Computed values

Within r2SCAN+rVV10, Pd3Fr2Te4 (Fmmm, no. 69) is found to have an E_f of -0.73 eV atom⁻¹.

Within r2SCAN meta-GGA, NiV5 (Cmmm, no. 65) is found to have an E_f of -0.07 eV atom⁻¹.

BiSn2In (R3m, no. 160) was studied in r2SCAN+rVV10, where its unscreened Drude plasma energy equals 7.10 eV, its minimum unscreened plasma energy over polarizations equals 5.73 eV, its energy of the lowest plasmon mode equals 12.43 eV, its quasi-static Q_LSPR (−ε1/ε2) at 633 nm equals 1.0, its solar absorptivity of the opaque material equals 21 % and its visible transmittance T_vis at a film thickness of 10 nm equals 19 %.

Within r2SCAN meta-GGA, Ag4S2F3 (C2/c, no. 15) is found to have an Ag 4d PDOS per atom integrated over occupied states of 9.8, an Ag 4d-band center vs. EF (occupied states) of -3.08 eV, a S 3p PDOS per atom integrated over occupied states of 4.2, a S 3p-band center vs. EF (occupied states) of -4.37 eV, a F 2p PDOS per atom integrated over occupied states of 5.7 and a F 2p-band center vs. EF (occupied states) of -4.29 eV.